Calculated properties

r²SCAN run on H at the asymmetric 104° grain boundary (2 -3 5)/(-1 0 -1) in MnP-type NiSi, lowest arrangement found, 3.16 solute atoms per nm² (remark: the solute changed the boundary's structure; may depend on the cell's size) finished: min. H-Ni interatomic distance, d_min = 1.53 Å, average Bader charge of the H solute atoms = -0.38 e, ⟨V_Voronoi⟩ of solute H = 9.5 Å3
ωB97M-V//ωB97X-D3(BJ) run on the gas-phase dissociation ScBr3⁻ → ScBr2 + Br⁻ (remark: not checked against measurements; unsure, as CCSD(T) disagrees) finished: E_diss at 0 K = 3.16 eV
r²SCAN run on polar Pca2₁ ZrO2 containing Ca on 3.12% of cation sites together with compensating O-site vacancies on 1.56% of O sites, (111) film at 0% biaxial strain, one quasi-random Zr31CaO63 cell, uniform polarization reversal through the tetragonal structure (remark: the same calculation in r2SCAN+rVV10 missed its lab check; real films switch at far lower fields) finished: intrinsic coercive field from the maximum slope of the switching path, forward = 8.1 MV/cm, E_c,int from the path's maximum slope, backward direction = 6.0 MV/cm
r2SCAN+rVV10 run on Zn-Hf co-doped wurtzite AlN with 16.7% Zn and 16.7% Hf on the cation sites, stress-free, one quasi-random Al32Zn8Hf8N48 cell (remark: this method missed its lab check) finished: ε_∞,⊥ = 5.06, ion-clamped dielectric constant parallel to c = 5.28
binary-encounter-Bethe (BEB) theory on Hartree-Fock orbitals with an ωB97M-V threshold run on gaseous CFClBr, name: bromochlorofluoromethyl radical (remark: not checked against measurements) finished: total electron-impact ionization cross section at 10 eV = 0.0849 Å², total electron-impact ionization cross section at 12 eV = 0.248 Å², total electron-impact ionization cross section at 15 eV = 1.15 Å², total electron-impact ionization cross section at 20 eV = 3.05 Å², total electron-impact ionization cross section at 30 eV = 5.89 Å², total electron-impact ionization cross section at 50 eV = 8.39 Å²
a collision-limit estimate on PBE0-D3(BJ) run on gas-phase reaction SnCl3(NHtBu) → SnCl3 + NHtBu (remark: not checked against measurements) finished: log10 of the upper limit to the high-pressure-limit rate constant (s⁻¹) at 200 °C = -9.5, log10 of the upper limit to the high-pressure-limit rate constant (s⁻¹) at 300 °C = -4.3, log10 of the upper limit to the high-pressure-limit rate constant (s⁻¹) at 400 °C = -0.7
transition-state theory on rev-vdW-DF2 on r2SCAN+rVV10 geometries run on one Ar atom on free-standing graphene with a six-atom hole (one ring) whose 6 rim atoms each carry one H (remark: not checked against measurements; rough, by a factor of ten or more; no tunnelling) finished: log₁₀ of the per-pore translocation rate in s⁻¹ from gas at 25 °C and 1 bar = -29.8, log₁₀ of the per-pore translocation rate in s⁻¹ from gas at 400 °C and 1 bar = -9.9
rev-vdW-DF2 run on SiH3N(CH3)2 adspecies on the Si termination of tetragonal WSi2(112) (remark: this method missed its lab check) finished: E_ads (negative if bound) = -1.31 eV, E_f (vs. CH4(g), NH3(g), SiH4(g), H2(g)) = 0.31 eV
optB88-vdW//r2SCAN+rVV10 run on clean (0001) facet of Ru, HfCl4 adsorbed on a full inhibitor layer of hexanethiol (bound by HexSH → C6H13S* + ½ H2; 5.7 per nm²), 1.57 nm² cell (remark: not checked against measurements) finished: molecular adsorption energy (negative if bound) = -0.40 eV
harmonic transition-state theory on optB88-vdW//rev-vdW-DF2 run on AlH(CH3)2F_ads → Al(CH3)2F_ads + H_ads on aluminum-terminated RuAl(100) (remark: the same calculation in rev-vdW-DF2 missed its lab check on barriers; only an estimate, as no saddle converged) finished: log10 of the rate constant of the forward reaction in s⁻¹ at 200 °C = 6.2, log10 of the rate constant of the forward reaction in s⁻¹ at 300 °C = 7.4, log10 of the rate constant of the forward reaction in s⁻¹ at 400 °C = 8.3, common logarithm of the rate constant of the back reaction in s⁻¹ per site, at 300 °C and unit coverages = 9.5
r2SCAN ΔSCF run on amorphous InGaZnO4, Ga atom (neighbours O at 1.88, 1.89, 1.95, 1.99 and 2.09 Å; nearest metal Zn at 3.08 Å; 2.48 Å from the defect) at interstitial H (charge +1; as a hydroxyl; nearest metals Ga at 2.4 Å, Ga at 2.5 Å, Zn at 2.7 Å, Ga at 3.0 Å and Ga at 3.1 Å) (remark: not checked against measurements; a learned potential made the glass; without the cell's charged background, about 0.2 eV higher per unit of positive charge) finished: XPS chemical shift ΔE_b of the Ga 2p level relative to its mean in the defect-free film = 0.42 eV
LAK on r2SCAN geometries run on amorphous In-Ga-Zn oxide (In:Ga:Zn = 1:3:6), O atom (bonded to 3 Zn; 3.59 Å from the defect) at an O vacancy holding one H (charge +1; as H on metal; the missing O was bonded to 2 Ga and 1 Zn; nearest metals Ga at 1.8 Å, Zn at 2.3 Å, Ga at 2.3 Å, Zn at 3.1 Å and Ga at 3.1 Å) (remark: such values missed their lab check; a learned potential made the glass) finished: NQCC C_Q for ¹⁷O = 4.27 MHz
RPBE on r2SCAN+rVV10 geometries run on RuAl(001)/KNbO3(001)/RuAl(001) capacitor (P4mm film, Ru-terminated electrodes) under short-circuit boundary conditions, 17 cation planes thick, ending in NbO2, CsCl-type RuAl strained to fit the film, abrupt single-domain model (remark: the same calculation in HSE06 missed its lab check; the electrode is strained by up to 5.8%; sensitive to the k-mesh; carriers spilled into the film in r2SCAN+rVV10, so barriers and fields reflect a pinned band edge, not the interface) finished: Φ_n (P pointing away from the interface) = 0.36 eV, conduction-band offset from the electrode Fermi level (P toward the interface) = -0.41 eV, hole SBH at the interface on the tail side of the polarization vector = 1.27 eV, p-type SBH (polarization into the interface) = 2.05 eV
harmonic transition-state theory on optB88-vdW//rev-vdW-DF2 run on formation of Ti(N(CH3)2)2Cl* and AlClI3* from Ti(N(CH3)2)2Cl2* and AlI3* on the Al termination of γ-TiAl(110) (remark: the same calculation in rev-vdW-DF2 missed its lab check on barriers; a bond is so stretched that an adsorbate may be little more than its pieces; only an estimate, as no saddle converged; a reactant or product has no intact minimum) finished: common logarithm of the rate constant of the back reaction in s⁻¹ per site, at 300 °C and unit coverages = 2.7
CCSD(T)//ωB97X-D3(BJ) run on dipolar dissociation (DD) of an isolated SiH3(NC4H8) molecule by electron impact to give SiH3⁻ and isomerized NC4H8⁺, ligand: pyrrolidino (remark: not checked against measurements) finished: 0 K thermochemical threshold energy = 7.64 eV
HSE06 on r2SCAN geometries run on amorphous In-Zn oxide (In:Zn = 1:3), O atom (bonded to 1 In and 3 Zn; 2.60 Å from the defect) at an O vacancy holding one H (charge +1; as H on metal; the missing O was bonded to 1 In and 3 Zn; nearest metals Zn at 1.9 Å, In at 2.1 Å, Zn at 2.3 Å, Zn at 2.8 Å and Zn at 3.2 Å) (remark: such values missed their lab check; a learned potential made the glass; the sign means little, as η is near 1) finished: NQCC C_Q for ¹⁷O = -1.96 MHz
optB88-vdW//rev-vdW-DF2 run on surface reaction CH3CCHCCH3_ads → CH3CCHCCH2_ads + H_ads on Al3Sc(111), Al/Sc termination (remark: the same calculation in rev-vdW-DF2 missed its lab check) finished: energy barrier for the surface reaction from the adsorbed initial state = 0.95 eV
rev-vdW-DF2 run on HfO2(-111) (monoclinic, hydroxylated, terminal OH 2.3/nm², bridging OH 2.3/nm²), band of the O-H stretch of hydrogen-bonded OH bonded to two Hf (the lower in wavenumber of 2 such; one mode per cell) at the reacting site after the step O-H* + MoO2Cl2 → O-MoO2Cl* + HCl, 1.3 nm² cell (remark: not checked against measurements; the product may have lower forms) finished: out-of-plane IR intensity per cell = 20 km/mol
r2SCAN+rVV10 run on hexagonal MoTe2, Al_i (remark: the spin is unsure; a lower state may be missing) finished: unpaired electron count at charge +2 = 1, unpaired electron count at charge +1 = 0.0, m_loc(Al), q = +2, PAW-sphere projection = 0.09 μ_B
rev-vdW-DF2//r2SCAN+rVV10 run on Si(100)(2×1) with two H atoms per dimer (one on each Si), etch step (*O)(*Si)(*SiH)SiF + HF(g) + H2O(g) → (*O)(*SiH)SiF2 + *SiH + H2O(g) (HF breaking the Si-Si back bond, with H2O as the proton's relay; O inserted in one of its back bonds), 1.18 nm² cell (remark: r2SCAN+rVV10 missed its lab check on barriers; a higher saddle may lie on the way; the saddle covers only a later part of the step; the saddle covers only part of the step) finished: reverse barrier from the adsorbed products = 1.75 eV
HSE06-D3(BJ)//r2SCAN+rVV10 run on amorphous WO3 with 4.1 OH/nm² (model of the native oxide on W), reaction [C2H3O2]* + MoO2Cl2 → Cl* + [C2H3O2]MoO2Cl at a full inhibitor layer of acetic acid (bound by AcOH + OH* → C2H3O2* + H2O; 3.4 per nm²), less one molecule per cell,, 1.46 nm² cell (remark: not checked against measurements; one patch of a glass that a learned potential made) finished: adsorbed-product state energy with respect to the isolated reactants = -0.70 eV, overall reaction energy, separated reactants to separated products = -0.05 eV
r2SCAN+rVV10 run on SiMe3(NMe2) adsorbed on fluorinated wurtzite ZnO(10-10), with 11.9 F per nm², coverage 0.75 per nm², intact (remark: the surface is metastable, as it has a lower form; a bond of the surface opens) finished: adsorbate charge state from Bader charge analysis (net charge, electron gain negative) = 0.22 e, vacuum level shift ΔE_vac due to adsorption = -1.66 eV
HSE06 (relaxed in HSE06) run on F_O defect in a-In-Ga-Zn-O with a cation ratio of In:Ga:Zn = 2:3:1, at an O site originally bonded to Ga at 1.86 Å, Ga at 2.06 Å, In at 2.20 Å, In at 2.23 Å, Fermi level at the conduction band minimum, against ½F2 and ½O2 (remark: a learned potential made the glass; not checked against measurements; one site in one model) finished: formation energy at charge +1 = 0.12 eV
r2SCAN on r2SCAN+rVV10 geometries run on clean GaAs(110), C atom (in C2H6N; bonded to 3 H and N; one of 2 alike) of the adsorbed product of the step SiMe3(NMe2) → SiMe3* + NMe2*, coverage 0.74 per nm² (remark: the product may have lower forms) finished: ground-state q_Bader(C) = 0.40 e, final-state partial charge on C from Bader analysis, including the charge of the core hole = -0.75 e, screening electrons gained by the adsorbate with the core hole (Bader count, which overstates charge transfer) = 0.21